1. AlSF in P4₂/mmc: r2SCAN G-modulus 79 GPa, Young's modulus (Y) 196 GPa
2. PbLu₂S₄ in Pnma, no spin: r2SCAN+rVV10 theoretical band gap 2.24 eV
3. Hg₃O(AsO₄) in P2₁/c: r2SCAN compression modulus 44 GPa
4. LiIrPd₃Zn₃ in Cmme: r2SCAN average volume per atom 13.5 Å3/atom
5. Na₃Cd₂SbO₆ in C2/m: r2SCAN density 5.64 g/cc, ΔE vs. competing phases -34 meV per atom, cohesive energy 3.75 eV/atom
6. Hf₂NbRh₂B₃ in Cmcm: PBEsol average volume per atom 12.4 Å3/atom
7. La8CoTe7 in Fm-3m: r2SCAN+rVV10 density 6.43 g/cc, ΔE vs. competing phases 19 meV per atom, cohesive energy 5.12 eV/atom, DOS at the Fermi level 0.46 per eV per atom
8. Ti16Ru15Sb in Fm-3m: r2SCAN average volume per atom 14.7 Å3/atom
9. Cs₆As₂Se₇ in P2₁/m, (101) facet: HSE06, as a correction to r2SCAN+rVV10 (remark: about 0.5 eV less on a face of like energy) ionisation energy calculated with HSE06 4.49 eV, HSE06 electron affinity of the most stable surface 2.46 eV
10. molybdenum diboride in R-3m: r2SCAN G-modulus 229 GPa, Young's modulus (Y) 546 GPa; vs lab value: MoB2 (phase not stated): Young's modulus 569 GPa
11. Sr₇MgBi₄I₄ in Pc, neutral I vacancy defect: r2SCAN+rVV10 vacancy-induced change in total magnetic moment 1 μB
12. CuZn₄S₄F in P2₁3: r2SCAN G-modulus 22 GPa, Young's modulus (Y) 60 GPa
13. TiPd₈ in I4/mmm: r2SCAN (remark: −0.23 eV on another face) adsorption energy E_ads of O at the r2SCAN level 0.86 eV
14. NiRu₃Al₄ in P4/mmm: r2SCAN theoretical band gap 0.00 eV
15. InSn₄Sb in R-3m: r2SCAN average volume per atom 34.7 Å3/atom
16. Bi₂CdO₄ in P4₂/mbc: r2SCAN+rVV10 total magnetic moment per atom 0.00 μB per atom